Computed values

According to r²SCAN, the titanium nitride Ti8N5 (R-3m) has a bulk modulus of 212 GPa. Experimentally, SiO2 (quartz, P3121) has a mean surface energy of 0.78 J/m² (powder). According to r²SCAN, the (01-11) surface of alpha-quartz SiO2 (P3221) has a surface energy of 1.26 J/m². When BaAl4 (I4/mmm) is measured, the formation enthalpy is -28 kcal/mol (298 K). According to r²SCAN, BaAl4 intermetallic (I4/mmm) has a formation energy of -0.28 eV per atom. At the r²SCAN level, the potassium sodium aluminum phosphide K2NaAlP2 (Ibam) shows a lattice thermal conductivity along a at 300 K by the Boltzmann equation in r2SCAN of 2.65 W/(m K), a lattice thermal conductivity along b at 300 K by the Boltzmann equation in r2SCAN of 1.65 W/(m K), a lattice thermal conductivity along c at 300 K by the Boltzmann equation in r2SCAN of 3.84 W/(m K), a free path beyond which half of the heat is carried at 300 K by the Boltzmann equation in r2SCAN of 22.9 nm, a mean lattice thermal conductivity with one isotope of each element at 300 K by the Boltzmann equation in r2SCAN of 2.72 W/(m K) and a share of the heat-carrying phonons' scattering that is by four-phonon collisions at 300 K by the Boltzmann equation in r2SCAN of 8.7 %.